| compound | functional | remark | result |
|---|---|---|---|
| BaO-terminated BaTiO₃(001)/Os(0001) interface | r²SCAN+rVV10 with HSE06 band edges | - | electron Schottky barrier 2.50 eV |
| ReB2 on InAlAs2(110) | r2SCAN meta-GGA | - | interface energy 2.73 J m⁻² |
| NbSi₂/BeTe(001) contact | r²SCAN with HSE06 band edges | this method failed a lab check: a barrier's change between two contacts on one III–V crystal; this method failed a lab check: a barrier's change between two nitrides or other such compounds on Si or Ge | electron Schottky barrier 1.96 eV; hole Schottky barrier 0.45 eV |
| CoSi₂/AlN(101̄0) contact | r2SCAN meta-GGA | - | interface energy 2.04 J m⁻² |
| NiSi₂/GaP(001) contact | r²SCAN with HSE06 band edges | this method failed a lab check: a barrier's change between two contacts on one III–V crystal; this method failed a lab check: a barrier's change between two nitrides or other such compounds on Si or Ge | electron Schottky barrier 1.59 eV; hole Schottky barrier 0.64 eV |
| P21/c La2Si2O7(001) on R-3m RbDyO2(10-11) | r²SCAN+rVV10 | - | work of interfacial separation 1.31 J m⁻²; shortest nearest-neighbor distance across the interface 2.09 angstrom; interfacial dipole shift 2.53 eV |
| YNi/3C-SiC(001) contact | r²SCAN with HSE06 band edges | this method failed its lab check | electron Schottky barrier 0.35 eV; hole Schottky barrier 1.87 eV |
| cubic YAg(100)/tetragonal ZrO₂(001) contact | r²SCAN+rVV10 with HSE06 band edges | this method failed a lab check: a barrier's change between two metals on one substrate | electron Schottky barrier 0.86 eV; hole Schottky barrier 4.83 eV |
| GaAs0.875P0.125/AlAs0.75P0.25 on GaAs(001) | HSE06+SOC | - | conduction-band edge of the second layer above that of the first layer -0.102 eV; valence-band edge of the first layer above that of the second layer 0.642 eV; calculated band gap of the first layer 1.401 eV; calculated band gap of the second layer 1.941 eV |
| LaGa₂/AlGaAs₂(001) contact | r2SCAN meta-GGA | - | interface energy 0.37 J m⁻² |
| hexagonal AlN(112̄0) with a rhombohedral Ti₂O₃(011̄2) overlayer | r²SCAN+rVV10 | - | shortest nearest-neighbor distance across the interface 1.80 angstrom; interfacial dipole shift -0.43 eV |
| ZrS₂/WSe₂ van der Waals heterostructure | HSE06 with r²SCAN's spin-orbit shift | - | calculated band gap of the bottom layer 1.720 eV; calculated band gap of the top layer 1.981 eV |
| rhombohedral GaF₃(0001) with a hexagonal YCu₅(0001) overlayer | r²SCAN+rVV10 | this method failed a lab check: work of separation | work of interfacial separation 2.27 J m⁻² |
| LiTaO₃(101̄0)/NiAl(110) interface | r²SCAN+rVV10 | this method failed its lab check | work of separation (WoS) 1.11 J m⁻²; work of adhesion Wad (at most 2γ_metal) 1.11 J m⁻²; Young's contact angle 116 ° |
| amorphous Zr0.9Ta0.1O2.05 on GaN | dielectric-dependent PBE0 | a learned potential made the glass | calculated band gap of the dielectric 5.446 eV |
| R-3m SmSI(0001) on Cmce P(010) | r²SCAN+rVV10 | - | work of interfacial separation 0.23 J m⁻²; shortest nearest-neighbor distance across the interface 3.68 angstrom; interfacial dipole shift -0.13 eV |
| Sr-terminated SrZrO₃(101)/Re(0001) interface | r²SCAN+rVV10 | this method failed a lab check: a work of adhesion's change between two substrates | work of separation (WoS) 1.15 J m⁻²; work of adhesion Wad (at most 2γ_metal) 1.15 J m⁻²; Young's contact angle 130 ° |
| MgCO₃(101̄4)/Au(111) interface | r²SCAN+rVV10 with HSE06 band edges | - | electron Schottky barrier 3.49 eV |
| PtSeS/WSeS van der Waals heterostructure | r²SCAN+rVV10 with HSE06 band edges | this method failed a lab check: barrier for holes | valence-band edge of the bottom layer above that of the top layer 0.780 eV |
| amorphous Al₀.₈Zr₀.₂O₁.₁₆N₀.₂₉ on top of 4H-SiC | dielectric-dependent PBE0 | a learned potential made the glass | calculated band gap of the dielectric 5.594 eV |
| Fd-3m LaMg2(100) on Fm-3m Ag(100) | r²SCAN+rVV10 | - | work of interfacial separation 1.97 J m⁻²; shortest nearest-neighbor distance across the interface 2.67 angstrom; contact potential difference Φ(film) − Φ(substrate) -0.97 eV |
| AlCd/amorphous Al₂O₃ stack | r²SCAN with HSE06 band edges | a learned potential made the glass; doubtful | hole Schottky barrier 4.688 eV |
| Ni₂In₃/CdTe(001) contact | r²SCAN with HSE06 band edges | this method failed its lab check | electron Schottky barrier 0.13 eV; hole Schottky barrier 1.12 eV |
| magnesium in titanium at 900 K | r2SCAN meta-GGA | - | free energy change per solute atom on segregation from the bulk to grain boundaries -0.180 eV; most negative segregation energy -0.107 eV; lattice volume expansion per solute atom 2.692 Å³ |